Calculated properties

single interstitial Mo atom in a-Ta36Si14N50, largest-void insertion with ionic relaxation, mean of the per-site values; r2SCAN (remark: a learned potential made the glass); Q_B(Mo), relaxed site 0.78 e; volume assigned to molybdenum at rest by Bader partitioning of the charge density 14.9 Å3; magnetic moment of Mo at rest 0.1 μ_B; equilibrium distance between Mo and the closest atom 2.11 Å